Simulation summary

crystal  case  theory  remark  mean O 1s binding energy shift in the initial-state approximation, relative to the same atoms without the defect [eV]
low-density a-InGaZnO$_{4}$ (ρ = 4.75 g/cm³)  10 non-hydroxyl O atoms (those within 4 Å of the defect) at interstitial H (charge +1; as a hydroxyl; nearest metals Zn at 2.5 Å, Ga at 2.6 Å, Zn at 2.6 Å, In at 2.6 Å and In at 2.8 Å)  DFT-r2SCAN  not checked against measurements; a learned potential made the glass; without the cell's charged background, about 0.2 eV higher per unit of positive charge  0.17